Computed values

When C3Hf7 (R-3m, No. 166) is calculated with HISS, the density of states within about 0.4 eV of the Fermi energy is 0.390 states/eV per atom.

We ran r2SCAN meta-GGA on substitutional sodium on the magnesium site (Na_Mg) (site 1 of 2) in CsH3Mg (R-3m, No. 166) (Na doping level: 8.33%) and found that its lattice parameter a is 6.233 Å, its c-axis lattice parameter is 22.52 Å, its avg. dopant–NN distance (6 neighbors) is 2.223 Å and its relative change in mean atomic volume is 1.499 %.

When Mg2ZnCoF8 (P-1) is calculated with LDA+U (remark: doubtful: it includes the strain energy of another functional's geometry), the enthalpy of mixing ΔH_mix from the C2/m end members Mg3CoF8 and Zn3CoF8 is 0.537 meV atom⁻¹.

We ran r2SCAN meta-GGA on the (100) facet of Ni2P2U (I4/mmm, No. 139) (thickness t = 7.4 Å) (remark: doubtful: the cell isn't fully relaxed) and found that its computed energy band gap is 0.00 eV.

We ran r2SCAN meta-GGA on LuY2FeCo8 (R3m) and found that its E_form is -0.15 eV per atom.

We ran r2SCAN+D3(BJ) on Sb substituting for S (site 2 of 4) in RbVP2S7 (C2) (1 in 28) and found that its total spin moment m_s of the cell is 7 μB and its highest spin moment of any atom is 1.812 μB.

We ran DFT (PBEsol) on the (110) surface of TiPt2Al (P4/mmm) (4.0 Å film) and found that its density of states within about 0.2 eV of the Fermi energy is 0.808 states/eV per atom.

We ran PET-OMAD-S (machine-learned potential) on Ge2Nb3SiTi3 (P-62m, No. 189) (remark: without LO-TO splitting) and found that its ω_max(Γ) is 479 cm-1.

When NiVO4 (C2/c) is calculated with r2SCAN+rVV10, the electron effective mass is 2.40 m₀.

We ran DFT (PBEsol) on the (110) facet of Ag2Cu3F8 (C2/m, No. 12) (thickness t = 5.1 Å) and found that its highest spin moment of any atom is 0.680 μB.

We ran r2SCAN meta-GGA on a neutral Tc vacancy (6-fold site) in Tc2P3 (C2/m) (30-atom cell) and found that its density of states within about 0.4 eV of the Fermi energy is 0.326 states/eV per atom.

When Hf3OP3Zr (Imma, No. 74) is calculated with MACE-MPA-0 (machine-learned potential) (remark: doubtful: the cell and its end members may not have kept one structure), the enthalpy of mixing ΔH_mix from the Cmmm end members Zr4P3O and Hf4P3O is -7.946 meV atom⁻¹.

We ran HISS on the (100) surface of Cs2PbCl2Br2 (I4/mmm) (8.4 Å film) and found that its IP is 6.22 eV.

We ran MACE-MPA-0 (machine-learned potential) on neutral copper on the manganese site (Cu_Mn) in Cu2GaMnSe4 (I-42m, No. 121) (32 atoms per supercell, pure elements as reference) and found that its formation enthalpy is 0.68 eV.

When N substituting for O (6-fold site) in Rb2LaNb2O7Cl (P4/mmm) (14.3% N) is calculated with LAK, the total spin moment m_s of the cell is 1 μB.

When Er substituting for Sr (8-fold site) in SrHfO3 (Cmcm) (1 in 8) is calculated with DFT (PBEsol) (remark: doubtful: the cell's symmetry or starting geometry may have kept it from a lower structure), the avg. dopant–NN distance (8 neighbors) is 2.665 Å and the relative change in mean atomic volume is -0.546 %.

When the (100) facet of Al4As3InSb2 (C2, No. 5) (thickness t = 18.8 Å) is calculated with MVS, the conduction band minimum below the vacuum level is 4.43 eV.

When substitutional arsenic on the carbon site (As_C) in AgC2Rb (P4/mmm, No. 123) (1/16 substitution) is calculated with DD-RSH-CAM, the computed energy separation between the highest filled and lowest empty states is 2.301 eV, the total spin moment m_s of the cell is 1 μB and the highest spin moment of any atom is 0.454 μB.

We ran mTASK on the (11-20) facet of AsGaIn2P2 (P-3m1, No. 164) (thickness t = 9.5 Å) and found that its electron work function is 4.81 eV.

When P substituting for Te in Zr6AlTe2 (P31m) (1 in 6) is calculated with DFT-LDA (remark: doubtful: it includes the strain energy of another functional's geometry), the ΔE_sub is -1.22 eV.

We ran DFT-LDA on a 2D slab of Bi2GeS4 (R-3m, No. 166) (1L nanosheet) and found that its conduction band minimum below the vacuum level is 5.58 eV.

We ran HSE06 hybrid DFT on the (010) facet of AsLiSr (Pnma, No. 62) (thickness t = 11.2 Å) and found that its computed lowest direct bandgap is 1.537 eV.

We ran DFT (PBEsol) on a (001)-oriented slab of CoSe2 (thickness of about 10 Å, with substitution of the outermost Se by S) and found that its net magnetic moment μ is 0.10 μB/atom.

We ran HSE06 hybrid DFT on the (110) facet of GeMoO4 (I41md, No. 109) (thickness t = 6.8 Å) and found that its computed lowest direct bandgap is 1.971 eV and its highest spin moment of any atom is 0.000 μB.